Computed values

formula & space group & system & method & remark & result \\
\hline
ordered GaTe$_{0.25}$Se$_{0.25}$S$_{0.5}$ & Cm & - & rev-vdW-DF2 & - & directionally averaged hole effective mass (harmonic mean) 0.360 m0; median ħω of optical transitions 4.301 eV \\
Al2PAs & I-42d & - & MACE-MPA-0 (machine-learned potential) & - & B$_0$ 92 GPa \\
La$_3$RhIn$_3$Sn$_2$ & P$\bar{6}$2m & - & PET-OMat-S (machine-learned potential) & - & volume per atom 27 Å³ per atom \\
Zr$_2$Sn & Pnma & neutral Zr interstitial (Zr$_\text{i}$), supercell of 24 atoms, under zirconium-rich conditions & LAK & doubtful: it includes the strain energy of another functional's geometry & ΔE$_f$ 5.9 eV \\
YWB$_4$ & Pbam & Y-site Zr (ZrY), 1/8 substitution & r2SCAN meta-GGA & - & cell length a 6.009 Å; cell length b 11.62 Å; unit-cell parameter c 3.609 Å; mean distance between the dopant and its 18 nearest neighbours 2.816 Å; ΔV/V (per-atom volumes) -0.896 % \\
NbPd$_5$Al & P4/mmm & - & HISS & - & D(E) averaged from about 0.4 eV below to about 0.4 eV above E$_F$ 0.234 states/eV per atom \\
Ni$_6$AuIn$_4$Bi & P$\bar{6}$m2 & In-site Cd (CdIn) (site 2 of 3), 1/12 substitution & BEEF-vdW & - & substitution energy E$_{sub}$ 0.5 eV \\
Cs$_2$CuMnCl$_6$ & I4/mmm & - & SevenNet-0 (machine-learned potential) & - & arithmetic mean of the Voigt and Reuss shear moduli 8.80 GPa; isotropic Young's modulus in the Voigt–Reuss–Hill (VRH) scheme 22.24 GPa; elastic tensor component C$_{11}$ 23.99 GPa; elastic tensor component C$_{12}$ 10.84 GPa; elastic tensor component C$_{13}$ 8.18 GPa; elastic tensor component C$_{33}$ 41.19 GPa \\
V$_3$S$_4$(010) & C2/m & t$_{film}$ = 6.4 Å & r2SCAN meta-GGA & not the ground state; doubtful: the cells may differ in a second way, such as a distortion that only some of them made, so their differences needn't come from the stated change & surface energy γ 0.8 J/m2 \\
AmP & Fm-3m & (001) surface, 8.4 Å film & DFT (PBEsol) & - & average nearest-neighbor distance 2.785 Å; film thickness measured between the outermost atomic centers 5.574 Å; minimum interatomic distance 2.783 Å \\
U$_3$Ru$_2$RhSn$_3$ & P$\bar{6}$ & - & PBEsol+SOC & - & D(E) averaged from about 0.4 eV below to about 0.4 eV above E$_F$ 1.727 states/eV per atom; maximum site-projected spin moment 1.378 μ_B; maximum absolute m$_{orb}$ over all atomic sites 1.896 μ_B; ΔE$_{mix}$ vs. P31m URuSn and P31m URhSn 2.692 meV per atom \\
ordered AuIn$_{0.5}$Al$_{1.5}$ & P$\bar{4}$m2 & neutral Au interstitial (Au$_\text{i}$), 24-atom simulation cell & r²SCAN+D3(BJ) & - & D(E) averaged from about 0.4 eV below to about 0.4 eV above E$_F$ 0.242 states/eV per atom \\
Sn3GeSi & Cm & neutral Ge-on-Sn antisite (site 5 of 6), 30-atom cell, from the pure elements & HSE06 hybrid DFT & doubtful: it includes the strain energy of another functional's geometry & ΔE$_f$ 0.1 eV \\
TiNi$_5$ & F$\bar{4}$3m & - & DFT (PBEsol) & - & B$_0$ 217 GPa \\
delafossite ScCuO$_2$ & R$\bar{3}$m & Cu-site Te (TeCu), 1/7 substitution & DD-PBE0 & - & calculated energy separation between the highest filled and lowest empty states 0.000 eV \\
AcGaF6 & R-3m & (11-20) surface, 7.1 Å film & PET-MAD-S 1.6 (machine-learned potential) & - & surface energy γ 0.4 J/m2 \\
Zr$_2$Si(100) & I4/mmm & t$_{film}$ = 3.9 Å & SG4 & - & D(E) averaged from about 0.2 eV below to about 0.2 eV above E$_F$ 1.391 states/eV per atom \\
ordered Mg$_{0.5}$Hg$_{0.5}$Se & P1 & neutral Se-site vacancy (VSe) (site 2 of 4), 32-atom simulation cell & HSE06 hybrid DFT & - & mean outward NN displacement Δr around the defect -0.098 Å; maximum displacement of a host atom from its unrelaxed position 1.714 Å \\
MgAl2Se4 & R-3m & sheet, 1 layer & MACE-MPA-0+D3(BJ) (machine-learned potential) & - & formation energy -0.9 eV per atom \\
CaFeSn$_3$(100) & I4mm & t$_{film}$ = 9.4 Å & DFT (PBEsol) & - & average nearest-neighbor distance 2.634 Å; film thickness measured between the outermost atomic centers 7.645 Å; minimum interatomic distance 2.448 Å \\
SrInSn$_4$(010) & Immm & t$_{film}$ = 7.0 Å & HSE06 hybrid DFT & - & electron work function 3.9 eV \\
BaSrBiSbO$_6$ & R3 & Ba-site Rb (RbBa), 1/4 substitution & r2SCAN meta-GGA & - & cell length a 6.016 Å; unit-cell parameter c 14.48 Å; mean distance between the dopant and its 3 nearest neighbours 2.823 Å; ΔV/V (per-atom volumes) -1.033 % \\
SnBiSbTe$_4$ & P2/m & freestanding sheet, 2-layer stack & DFT-LDA & - & conduction band minimum below the vacuum level 4.3 eV \\
SnP$_2$O$_6$F$_2$ & P$\bar{3}$ & freestanding sheet, 1 ML & rev-vdW-DF2 & - & cleavage energy 0.2 J/m2 \\
Hf$_2$ZnSi(100) & P2$_1$/m & t$_{film}$ = 9.9 Å & r2SCAN meta-GGA & - & average nearest-neighbor distance 2.582 Å; film thickness measured between the outermost atomic centers 8.955 Å; minimum interatomic distance 2.411 Å \\
SrPdF$_6$ & R$\bar{3}$ & neutral Pd-site vacancy (VPd), 32-atom simulation cell & r²SCAN+rVV10 & - & net μ$_{spin}$ per cell 4 μ_B; maximum site-projected spin moment 0.655 μ_B \\
AlTaSe$_3$S & C2/m & - & rev-vdW-DF2 & - & D(E) averaged from about 0.4 eV below to about 0.4 eV above E$_F$ 0.205 states/eV per atom \\
Sc4TiAs5 & I4/m & (110) surface, 11.9 Å film & DFT (PBEsol) & - & surface energy γ 1.2 J/m2 \\
hexagonal perovskite barium nickelate & - & Ge at the Ni position, 1-in-6 replacement & DFT (PBEsol) & - & substitution energy E$_{sub}$ -2.5 eV \\
VTeSe$_4$ & C2/m & freestanding sheet, 2-layer stack & HSE06+D3(BJ) & - & maximum site-projected spin moment 1.754 μ_B \\
ordered Mg$_{0.5}$Hg$_{0.5}$S & Pmn2$_1$ & - & r2SCAN meta-GGA & - & density 4.949 g/cc; average nearest-neighbor distance 2.475 Å; cell length a 4.105 Å; cell length b 8.159 Å; unit-cell parameter c 5.790 Å; average distance from S to its 4 nearest neighbors 2.509 Å \\
half-Heusler NbIrGe & F$\bar{4}$3m & neutral Ir-on-Ge antisite (IrGe), relative to the pure elements, supercell of 48 atoms & GAM & - & ΔE$_f$ 3.7 eV \\